First-principles data

## clean Ru(0001) surface, TaCl5 adsorbed on a full inhibitor layer of aniline (bound by aniline → C6H6N* + ½ H2; 1.9 per nm²), 1.57 nm² cell
r2SCAN+rVV10 results
remark: the inhibitors move aside, over an unknown barrier
closest approach of the molecule's Ta to any surface Ru atom: 2.50 angstrom
vertical position of the precursor's Ta atom relative to the topmost non-hydrogen atom of the unperturbed layer, positive above: 0.0 angstrom
net QTAIM (Bader) charge of the adsorbed species: -1.01 e